We ran r²SCAN+rVV10 on a cluster of 2 Co atoms on Si(100)-(2×1) whose dimers each bear one NH₂ group and one H atom, with the NH₂ groups confined to one side of the row (minimum-energy geometry found, adsorbate–surface reaction allowed) (remark: this method missed its lab check; an atom lies within the surface; it reacts with the surface, and a lower structure may well be missing) and found that its binding energy per atom against isolated adatoms (positive if bound) is -0.02 eV and its binding energy per atom against free atoms (positive if bound) is 3.71 eV.